Compound; Case; Theory; Remark; Gibbs energy of reaction at 25 °C [kJ/mol]
process Br₂ + GaCl₂(AsH₂)(H₂O) → AsH₂Br + GaBrCl₂(H₂O) in the aqueous phase; undissociated molecules at 1 mol/L in pure water, no explicit solvent; PBE0-D3(BJ)/SMD//B3LYP-D4; checked against only a few measurements; -199.2